Computed values

DFT-r2SCAN predicts that AgCuBi (space group C2/m, No. 12) has a ⟨dNN⟩ (Cu site, 8-fold coordination) of 2.745 Å.

DFT-r2SCAN predicts that Ta2W2Cu (space group C2/m, No. 12) has a ⟨dNN⟩ (Cu site, 8-fold coordination) of 2.765 Å.